First-principles data

Calculations on tetragonal lead tin fluoride with G0W0@r2SCAN (with r2SCAN's spin-orbit coupling added) yield a minimum vertical band gap from one-shot GW with spin-orbit coupling of 5.39 eV and a computed energy difference between the lowest direct and fundamental quasiparticle gaps (G₀W₀ including spin–orbit coupling) of 0.04 eV.
With G0W0@r2SCAN (with r2SCAN's spin-orbit coupling added), we obtain for Au₂GaAlSe₄ (I-4) a minimum vertical band gap from one-shot GW with spin-orbit coupling of 0.62 eV and a computed energy difference between the lowest direct and fundamental quasiparticle gaps (G₀W₀ including spin–orbit coupling) of 0.00 eV.
Calculations on CaSn₂O₃ (Pnma) with G0W0@r2SCAN (with r2SCAN's spin-orbit coupling added) yield a minimum vertical band gap from one-shot GW with spin-orbit coupling of 2.83 eV and a computed energy difference between the lowest direct and fundamental quasiparticle gaps (G₀W₀ including spin–orbit coupling) of 0.11 eV.
Calculations on MgGa₂Te₄ (I-4) with G0W0@r2SCAN (with r2SCAN's spin-orbit coupling added) yield a minimum vertical band gap from one-shot GW with spin-orbit coupling of 2.50 eV and a computed energy difference between the lowest direct and fundamental quasiparticle gaps (G₀W₀ including spin–orbit coupling) of 0.18 eV.
With G0W0@r2SCAN (with r2SCAN's spin-orbit coupling added), we obtain for ZnGaAsS (R3m) a minimum vertical band gap from one-shot GW with spin-orbit coupling of 2.05 eV and a computed energy difference between the lowest direct and fundamental quasiparticle gaps (G₀W₀ including spin–orbit coupling) of 0.00 eV.
Calculations on BaCaTi₂O₆ (Amm2) with G0W0@r2SCAN (with r2SCAN's spin-orbit coupling added) yield a minimum vertical band gap from one-shot GW with spin-orbit coupling of 4.80 eV and a computed energy difference between the lowest direct and fundamental quasiparticle gaps (G₀W₀ including spin–orbit coupling) of 0.72 eV.
With G0W0@r2SCAN (with r2SCAN's spin-orbit coupling added), we obtain for Bi₂PdO₄ (P4/ncc) a minimum vertical band gap from one-shot GW with spin-orbit coupling of 1.84 eV and a computed energy difference between the lowest direct and fundamental quasiparticle gaps (G₀W₀ including spin–orbit coupling) of 0.65 eV.
With G0W0@r2SCAN (with r2SCAN's spin-orbit coupling added), we obtain for Cd2ZnTe2S (Cmc21) a minimum vertical band gap from one-shot GW with spin-orbit coupling of 2.02 eV and a computed energy difference between the lowest direct and fundamental quasiparticle gaps (G₀W₀ including spin–orbit coupling) of 0.00 eV.
Calculations on pyrochlore Bi2Sn2O7 (Fd-3m) with G0W0@r2SCAN (with r2SCAN's spin-orbit coupling added) yield a minimum vertical band gap from one-shot GW with spin-orbit coupling of 3.92 eV and a computed energy difference between the lowest direct and fundamental quasiparticle gaps (G₀W₀ including spin–orbit coupling) of 0.31 eV.
With G0W0@r2SCAN (with r2SCAN's spin-orbit coupling added), we obtain for ordered ZnTe₀.₂₅Se₀.₇₅ (I-42m) a minimum vertical band gap from one-shot GW with spin-orbit coupling of 2.37 eV and a computed energy difference between the lowest direct and fundamental quasiparticle gaps (G₀W₀ including spin–orbit coupling) of 0.00 eV.
Calculations on Be₂Sn₂As₃P (C2) with G0W0@r2SCAN (with r2SCAN's spin-orbit coupling added) yield a minimum vertical band gap from one-shot GW with spin-orbit coupling of 1.64 eV and a computed energy difference between the lowest direct and fundamental quasiparticle gaps (G₀W₀ including spin–orbit coupling) of 0.15 eV.
With G0W0@r2SCAN (with r2SCAN's spin-orbit coupling added), we obtain for Ag2MgBr4 (I-42m) a minimum vertical band gap from one-shot GW with spin-orbit coupling of 4.24 eV and a computed energy difference between the lowest direct and fundamental quasiparticle gaps (G₀W₀ including spin–orbit coupling) of 0.00 eV.
Calculations on ordered Mg₀.₅Hg₀.₅Te (P-4m2) with G0W0@r2SCAN (with r2SCAN's spin-orbit coupling added) yield a minimum vertical band gap from one-shot GW with spin-orbit coupling of 1.46 eV and a computed energy difference between the lowest direct and fundamental quasiparticle gaps (G₀W₀ including spin–orbit coupling) of 0.00 eV.
Calculations on Ag₂BeGeS₄ (I-4) with G0W0@r2SCAN (with r2SCAN's spin-orbit coupling added) yield a minimum vertical band gap from one-shot GW with spin-orbit coupling of 2.77 eV and a computed energy difference between the lowest direct and fundamental quasiparticle gaps (G₀W₀ including spin–orbit coupling) of 0.00 eV.
With G0W0@r2SCAN (with r2SCAN's spin-orbit coupling added), we obtain for AlSbSe₃ (Cmc2₁) a minimum vertical band gap from one-shot GW with spin-orbit coupling of 2.31 eV and a computed energy difference between the lowest direct and fundamental quasiparticle gaps (G₀W₀ including spin–orbit coupling) of 0.16 eV.
Calculations on ordered Mg₀.₇₅Zn₀.₂₅Se (Pmn2₁) with G0W0@r2SCAN (with r2SCAN's spin-orbit coupling added) yield a minimum vertical band gap from one-shot GW with spin-orbit coupling of 3.99 eV and a computed energy difference between the lowest direct and fundamental quasiparticle gaps (G₀W₀ including spin–orbit coupling) of 0.00 eV.